Calculated properties

bixbyite indium sesquioxide, Mo_In–Al_In, charge +3, C1 symmetry, atom: the defect's Al, with 5 O as neighbours / r2SCAN (remark: the structure may be metastable in r2SCAN; further local modes may be missing) / Einstein frequency along the stiffest axis (all other atoms fixed): 400 cm^-1 / Einstein wavenumber along the intermediate principal axis (all other atoms fixed): 383 cm^-1 / lowest vibrational wavenumber from the single-atom partial Hessian (all other atoms frozen): 335 cm^-1
4H-silicon carbide [P6_3mc], P_Si–C_Si, 4H polytype, charge -1, C1 symmetry, atom: the defect's P, with 4 C as neighbours / r2SCAN (remark: further local modes may be missing) / Einstein frequency along the stiffest axis (all other atoms fixed): 580 cm^-1 / Einstein wavenumber along the intermediate principal axis (all other atoms fixed): 506 cm^-1 / lowest vibrational wavenumber from the single-atom partial Hessian (all other atoms frozen): 493 cm^-1
hexagonal gallium(III) nitride, In_Ga–F_N, charge +2, Cs symmetry, atom: the defect's F, with 3 Ga and 1 In as neighbours / RPBE at r2SCAN's lattice / largest wavenumber from the one-atom partial Hessian (rest of the 72-site supercell frozen, one k-point): 300 cm^-1
hafnium orthosilicate (HfSiO4) [I4_1/amd], V_O–F_O, charge +3, C1 symmetry, atom: the defect's F, with 2 Hf and 2 O as neighbours / RPBE at r2SCAN's lattice / Einstein frequency along the stiffest axis (all other atoms fixed): 447 cm^-1
zincblende indium(III) phosphide [F-43m], Sn_In–C_P, charge 0, C3v symmetry, atom: the defect's C, with 1 Sn and 3 In as neighbours / r2SCAN / Einstein frequency along the stiffest axis (all other atoms fixed): 522 cm^-1 / Einstein wavenumber along the intermediate principal axis (all other atoms fixed): 490 cm^-1 / lowest vibrational wavenumber from the single-atom partial Hessian (all other atoms frozen): 490 cm^-1
alpha-aluminium oxide [R-3c], Si_Al–C_O, charge 0, C1 symmetry, atom: the defect's C, with 1 Si and 3 Al as neighbours / r2SCAN / Einstein frequency along the stiffest axis (all other atoms fixed): 919 cm^-1 / Einstein wavenumber along the intermediate principal axis (all other atoms fixed): 763 cm^-1 / lowest vibrational wavenumber from the single-atom partial Hessian (all other atoms frozen): 553 cm^-1
diamond (carbon), C_i–C_i, charge 0, C1 symmetry, atom: the defect's C with the longer distance to its nearest C, with 4 C as neighbours / r2SCAN (remark: the defect has a further local mode, which wasn't calculated) / Einstein frequency along the stiffest axis (all other atoms fixed): 1354 cm^-1 / Einstein wavenumber along the intermediate principal axis (all other atoms fixed): 1095 cm^-1 / lowest vibrational wavenumber from the single-atom partial Hessian (all other atoms frozen): 770 cm^-1
o-hafnium dioxide [Pca2_1], V_O–N_O, charge +3, at a 3-fold site of O, C1 symmetry, atom: the defect's N, with 1 O and 3 Hf as neighbours / r2SCAN / Einstein frequency along the stiffest axis (all other atoms fixed): 710 cm^-1 / Einstein wavenumber along the intermediate principal axis (all other atoms fixed): 509 cm^-1 / lowest vibrational wavenumber from the single-atom partial Hessian (all other atoms frozen): 358 cm^-1
alpha-quartz silicon dioxide, S_O, charge +1, C1 symmetry, atom: the defect's S, with 2 Si as neighbours / HSE06 at r2SCAN's lattice / Einstein frequency along the stiffest axis (all other atoms fixed): 397 cm^-1
h-BN [P63/mmc], O on N's site next to a vacancy of B, at the measured lattice, charge -1, C2v symmetry, atom: the defect's O, with 2 B as neighbours / r2SCAN / Einstein frequency along the stiffest axis (all other atoms fixed): 985 cm^-1 / Einstein wavenumber along the intermediate principal axis (all other atoms fixed): 689 cm^-1 / lowest vibrational wavenumber from the single-atom partial Hessian (all other atoms frozen): 272 cm^-1
2H-aluminum nitride, S_N–O_N, charge 0, C1 symmetry, atom: the defect's O, with 3 Al as neighbours / r2SCAN / Einstein frequency along the stiffest axis (all other atoms fixed): 679 cm^-1 / Einstein wavenumber along the intermediate principal axis (all other atoms fixed): 551 cm^-1 / lowest vibrational wavenumber from the single-atom partial Hessian (all other atoms frozen): 296 cm^-1
zincblende zinc(II) selenide, H_i, charge -1, C2v symmetry, atom: the defect's H, with 2 Zn as neighbours / r2SCAN (remark: the structure may be metastable in r2SCAN) / Einstein frequency along the stiffest axis (all other atoms fixed): 1334 cm^-1 / Einstein wavenumber along the intermediate principal axis (all other atoms fixed): 1091 cm^-1 / lowest vibrational wavenumber from the single-atom partial Hessian (all other atoms frozen): 747 cm^-1
ZB gallium(III) arsenide, S_As–Cu_Ga, charge -1, C3v symmetry, atom: the defect's S, with 1 Cu and 3 Ga as neighbours / HSE06 at r2SCAN's lattice / largest wavenumber from the one-atom partial Hessian (rest of the 64-site supercell frozen, one k-point): 263 cm^-1
α-quartz GeO2 [P3121], P on Ge's site next to a vacancy of Ge, charge -1, C1 symmetry, atom: the defect's P, with 4 O as neighbours / r2SCAN (remark: further local modes may be missing) / Einstein frequency along the stiffest axis (all other atoms fixed): 875 cm^-1 / Einstein wavenumber along the intermediate principal axis (all other atoms fixed): 659 cm^-1 / lowest vibrational wavenumber from the single-atom partial Hessian (all other atoms frozen): 629 cm^-1